Computed values

| formula | case | method | remark | E⊥ in the film (normal to the film plane, negative if opposing P) [MV/cm] |
|---|---|---|---|---|
| Ta(110)/w-Ga0.67Sc0.33N(0001)/Ta(110) capacitor in short circuit | 8 cation planes thick, ordered alloy with zigzag chains of the minority cation, bcc Ta strained to the film, single domain | r2SCAN+rVV10 | not checked against measurements; the electrode is strained by up to 6.4%; an interface reacted; rough, as the potential in the film isn't linear | -0.6 |
| Pt(111)/w-Al0.86B0.14N(0001)/Pt(111) capacitor in short circuit | sharp-interface monodomain model, 8 cation planes, ordered supercell with zigzag minority-cation chains, Pt (fcc, Fm-3m) strained to the film's in-plane cell | PBEsol on r2SCAN+rVV10 geometries | not checked against measurements; an electrode reconstructed | -0.2 |